DFT results

Task: estimate the r2SCAN+U ΔSCF, scaled to measurement result for Ca2AlO3Br (#129) (site: Ca2).
Answer: E_abs(Ce³⁺, lowest 4f→5d) 3.42 eV and Ce³⁺ 5d–4f emission energy 3.27 eV

Task: estimate the r2SCAN+U ΔSCF, scaled to measurement result for Gd(OH)2Cl (#11).
Answer: E_abs(Ce³⁺, lowest 4f→5d) 3.97 eV and Ce³⁺ 5d–4f emission energy 3.36 eV

Task: estimate the r2SCAN+U ΔSCF, scaled to measurement result for LiYSiO4 (#14).
Answer: E_abs(Ce³⁺, lowest 4f→5d) 3.80 eV and Ce³⁺ 5d–4f emission energy 3.26 eV

Q: What does r2SCAN+U ΔSCF, scaled to measurement give for perovskite lanthanum lutetium oxide (site: Lu)?
A: The E_abs(Ce³⁺, lowest 4f→5d) is 2.46 eV.